When a 2D form of hexagonal graphite (C) (1L nanosheet) is calculated with LDA, the energy of cleavage is 0.17 J/m2.